Computed values

Within rev-vdW-DF2, adsorbed CHOH on Ir(111) is found to have a d_min(C–Ir), adsorbate C to surface Ir of 1.91 angstrom, a carbon–hydrogen bond length in the adsorbate of 1.10 angstrom, a carbon–oxygen bond length in the adsorbate of 1.31 angstrom and an oxygen–hydrogen bond length in the adsorbate of 0.99 angstrom.
Within r²SCAN (VASP), substitutional W on the Ru site at the (111) intrinsic stacking fault in Ru (space group Fm-3m, No. 225) is found to have a tungsten Bader net charge at the nearest site to the fault plane of 0.9 e, a closest tungsten–ruthenium contact at the position nearest the plane of the fault of 2.627 angstrom, a distance of the W atom from its nominal position when occupying the site nearest the fault plane of 0.01 angstrom, a tungsten Bader net charge away from the fault (bulk-like site) of 0.9 e, a minimum W–Ru distance far from the fault plane of 2.687 angstrom and an off-center displacement of W far from the fault of 0.00 angstrom.
the Ru-rich (1 1 1) antiphase boundary with displacement vector 1/2[1 -1 1] in CsCl-type RuAl was studied in PBEsol (remark: not checked against measurements), where its γ_APB, Δμ_Al = 0 relative to elemental Al equals 2.051 J/m^2.
Within r²SCAN+rVV10//rev-vdW-DF2, Si(CH3)3 adsorbed on W(110) (remark: the same calculation in rev-vdW-DF2 missed its lab check) is found to have a formation energy w.r.t. CH4(g) + SiH4(g) + H2(g) of -0.77 eV.
Within ωB97M-V//ωB97X-D3(BJ), the gas-phase dissociation RuMe(CO)2⁻ → Ru(CO)2⁻ + CH3 (remark: not checked against measurements; unsure, as CCSD(T) disagrees) is found to have an energy of dissociation at 0 K of 2.88 eV.
Within detailed balance with unit sticking on optB88-vdW//rev-vdW-DF2, CO adsorbed on Al/Sc-terminated Al3Sc(111) (remark: the same calculation in rev-vdW-DF2 missed its lab check on binding energies; some starts fell apart, so it may be short-lived) is found to have a lg(k_des/s⁻¹) at T = 200 °C of 3.5, a lg(k_des/s⁻¹) at T = 300 °C of 5.5 and a lg(k_des/s⁻¹) at T = 400 °C of 6.9.
ferroelectric orthorhombic (Pca2_1) ZrO2 with 1.56% uncompensated oxygen vacancies (per O site) ((111) thin film biaxially strained by +2%, Zr32O63 simulation cell) was studied in r²SCAN+rVV10 (remark: not checked against measurements), where its computed E_gap (counting any defect levels) equals 1.57 eV.
a 6-atom Rh cluster on monolayer 1T-PtSe2 (unreacted with the surface) was studied in HSE06+D3(BJ)//r²SCAN+rVV10 (remark: the same calculation in r2SCAN+rVV10 missed its lab check; rests on an intact structure that is metastable against reacting with the surface; the flat form isn't level), where its energy of the heaped or upright form less the flat-lying form equals -0.19 eV.
free-standing InSe monolayer with Na at the In site was studied in HSE06 (remark: the same atoms are lower as another defect; such sites, shapes and spins missed their lab check), where its net spin polarization N_↑ − N_↓ in the 0 charge state equals 0.0 Bohr magnetons, its shortest Na–Se bond length, charge state 0 equals 2.78 angstrom, its QB(Na) at q = 0 equals 0.83 e, its net spin polarization N_↑ − N_↓ in the -1 charge state equals 1 Bohr magnetons, its shortest Na–Se bond length, charge state -1 equals 2.75 angstrom and its QB(Na) at q = -1 equals 0.81 e.
The reaction OH* + Hthd → thd* + H2O (Hthd = 2,2,6,6-tetramethyl-3,5-heptanedione (enol)) on methylated amorphous SiO2 (a model of SiOCH), with 2.8 Si-CH3 and 1.4 OH per nm² (1.45 nm² cell) was studied in r²SCAN+rVV10 (remark: one patch of a glass that a learned potential made; the slab may have a lower form), where its q_Bader of the reacting Si atom at the transition state equals 3.35 e and its q_Bader of the reacting H atom at the transition state equals 0.65 e.
Within ωB97M-V/SMD//B3LYP-D4, the first transition state in the aqueous cleavage of the Si-As bond of Si(OH)3-AsH2 (a cluster model of arsenic-doped silicon) by water (3 further explicit waters, in pure water, associative path; at this point: Si-O forms) is found to have a Wiberg bond index of the Si–As bond to the leaving group of 0.90, an intrinsic atomic orbital (IAO) charge on the Si center of 1.59 e, a leaving-arsenic IAO charge of -0.12 e and a Si-O Wiberg bond order (forming bond) of 0.20.
Within binary-encounter-Bethe (BEB) theory on Hartree-Fock orbitals with an ωB97M-V threshold, gaseous RhH(PF3)2 (name: hydridobis(trifluorophosphine)rhodium) (remark: not checked against measurements; Hartree-Fock's electronic state may differ from DFT's) is found to have a maximum total electron-impact ionization cross section of 15.6 Å² and a position of the maximum in the electron ionisation cross-section of 104 eV.